According to DD-PBE0, CsAcTe2 in P63/mmc has a calculated bandgap energy of 3.03 eV.